Formula, System, Functional, Remark, Result
the transition state in the aqueous cleavage of the Si-N bond of Si(OH)3-NHBH2 (a cluster model of SiBN) by water (helped by H3PO4), "3 further explicit waters, etchant at 1 mol/L, direct path with no adduct; at this point: Si-O forms and Si-N breaks", ωB97M-V/SMD//B3LYP-D4, -, Wiberg bond index of the Si–N bond to the leaving group 0.43; central Si atomic charge (IAO) 1.90 e; IAO-derived partial atomic charge on the N being displaced -0.85 e; Si-O WBO (bond being formed) 0.19
Si(110) with a monolayer of H (one on each outermost Si atom), "etch step (*Si)SiCl3 + HCl(g) → *SiH + SiCl4(g) (HCl breaking the last Si-Si back bond; once the site has reacted with 2 HCl), computational cell spanning 1.25 nm² in the surface plane", rev-vdW-DF2//r2SCAN+rVV10, not checked against measurements; may include the relief of strain in an etched pit, net energy change from isolated reactants to isolated products -2.90 eV
Al(CH3)3* + MoO2I2* → Al(CH3)3I* + MoO2I* on Mo(321), -, optB88-vdW//rev-vdW-DF2, this method puts whole depositions too far uphill, energy of reaction with all species adsorbed separately 1.13 eV
amorphous SiO2 with 4.1 OH per nm², "tricarbonyl(trimethylenemethane)ruthenium adsorbed on a full inhibitor layer of (tert-butyl)(dimethylamino)dimethylsilane (bound by SiMe2(tBu)(NMe2) + H* → SiC6H15* + C2H7N; 2.1 per nm²), 1.45 nm² cell, gas at 10 Pa", transition-state theory on HSE06-D3(BJ)//r2SCAN+rVV10, not checked against measurements; one patch of a glass that a learned potential made; the slab has a lower form; with estimated vibrations, "base-10 logarithm of the equilibrium fractional coverage of the intact adsorbate at 250 °C, without reactions -7.9"